Computed values

one-shot HSE06 on r²SCAN+rVV10 orbitals and geometries run on freestanding Al2O3 thin film with (010) surfaces and 12 cation layers derived from the bulk θ structure (C2/m), hkl relative to a 11.8 Å × 2.9 Å × 5.6 Å cell, unpassivated (remark: not checked against measurements) finished: surface energy γ (mean of both faces) = 1.7 J m-2, energy relative to bulk α-corundum (R-3c) = 331.3 meV per cation
PBEsol on r²SCAN+rVV10 geometries run on vacuum-separated Hf0.5Zr0.5O2 (011) slab containing 8 cation layers and constructed from the monoclinic structure (space group P21/c), alternately stacked Hf and Zr planes, 1 × (3 O removed, 2 N put in their place) per side per 38 Å² cell (remark: not checked against measurements) finished: surface energy γ (mean of both faces, relative to the crystal and free NH3 and H2O at 0 K) = 3.4 J m-2, energy with respect to the bulk monoclinic (P21/c) phase and isolated NH3 and H2O molecules at 0 K = 996.7 meV per cation, E_sub per 2 N replacing 3 O (bare film reference, NH3 source, H2O by-product, negative if favorable) = 4.316 eV, magnitude of the vacuum-level step across the film = 0.04 eV